Calculated properties

[EAM (force field)] Pt₂NiCuAl₁₂ in No. 156, at 20 GPa: atomic volume = 13.5 Å³/atom
[LDA] Cd₃ZnO₄ in No. 8: atomic volume = 14.5 Å³/atom